RbCu2Br3 (space group Cmcm), S substituting for Br (4-fold site), 1 in 12 by SOGGA => net spin moment of the cell 0.999 μB, largest spin moment on one atom 0.137 μB
SrPdBi2O6 (space group R3), Si substituting for Bi (site 2 of 2), 1 in 8 by r2SCAN meta-GGA => net spin moment of the cell 1 μB, largest spin moment on one atom 0.194 μB
beta-lithium orthotantalate (space group C2/c, No. 15), Pt incorporated on the Li sublattice (Pt_{Li}) (site 3 of 3), 1 in 12 by WC => net spin moment of the cell 1 μB, largest spin moment on one atom 0.625 μB
alpha-copper(II) orthovanadate (space group P1̄, No. 2), Te incorporated on the vanadium sublattice (Te_{V}), 1 in 4 by r2SCAN meta-GGA => net spin moment of the cell 5 μB, largest spin moment on one atom 0.652 μB